Formula, Space group, Case, Theory, Remark, Result
BaCa2F6, No. 12, -, DFT-r2SCAN, -, "rms displacement at 298 K (F, a) 0.150 Å; rms displacement at 298 K (F, b) 0.163 Å; rms displacement at 298 K (F, c) 0.148 Å"
indium(III) selenide, No. 44, -, r²SCAN+rVV10, -, rms displacement along one axis at 298 K (In) 0.128 Å; rms displacement along one axis at 298 K (Se) 0.134 Å
Rb3VO(CO3)(O2)2, No. 8, mobile electrons, HSE06+SOC, "The electrons are so heavy that they may hop rather than move in bands, which the calculation assumes", Seebeck coefficient at 900 K (doping 1e+18 per cm³) -776 μV/K; Seebeck coefficient at 900 K (doping 1e+19 per cm³) -578 μV/K; Seebeck coefficient at 900 K (doping 1e+20 per cm³) -379 μV/K; Seebeck coefficient at 900 K (doping 1e+21 per cm³) -175 μV/K
bismuth oxyselenide, No. 139, mobile electrons, r²SCAN+SOC, "The undoped crystal's own electrons and holes change the coefficient by 10 μV/K or more up to 10¹⁸ per cm³ at 600 K and up to 10¹⁹ at 900 K, and the second set's often at heavier doping and lower temperature too. Those values hang on the gap, and on giving electrons and holes the same relaxation time. r2SCAN usually makes a gap too narrow. HSE06 gives these bands a gap of 0.82 eV", Seebeck coefficient at 300 K (doping 1e+18 per cm³) -301 μV/K; Seebeck coefficient at 300 K (doping 1e+19 per cm³) -127 μV/K; Seebeck coefficient at 300 K (doping 1e+20 per cm³) -51 μV/K
W3Mo, No. 139, -, DFT-r2SCAN, -, superconducting temperature at other mu star (0.10) 0.00 K; superconducting temperature at other mu star (0.16) 0.00 K
MgZn4Te5, No. 156, absolute temperature 300 K, r²SCAN+rVV10, -, median free path (heat carriers) 270 nm; median speed (heat carriers) 1.9 km/s; median lifetime (heat carriers) 160 ps
Zn2CrV3O8, No. 148, -, r²SCAN+U and HSE06, -, strongest infrared line 476 cm-1; strongest infrared line's intensity 2465 km/mol; total infrared intensity 9976 km/mol; highest polar longitudinal frequency 712 cm-1
RhAsS4, No. 12, mobile electrons, HSE06+SOC, -, Seebeck coefficient at 300 K (doping 1e+18 per cm³) -473 μV/K; Seebeck coefficient at 300 K (doping 1e+19 per cm³) -280 μV/K; Seebeck coefficient at 300 K (doping 1e+20 per cm³) -132 μV/K; Seebeck coefficient at 300 K (doping 1e+21 per cm³) -92 μV/K